{"compound": "three-coordinated O vacancy next to the Y dopant in the HfO2 layer of a HfO2 (4 nm)/SiO2 (3.3 nm) stack", "method": "DFT-HSE06", "binding energy E_bind [eV]": 0.747}
{"compound": "N2 bound to the (001) face of NaF strained by −3%", "method": "VASP (PBE-D3)", "binding energy E_bind [eV]": 0.0798}